First-principles data

We ran DFT-r2SCAN on a sheet of TaSnTe4 [P2/m] (1-layer slab) and found that its workfunction is 5.18 eV.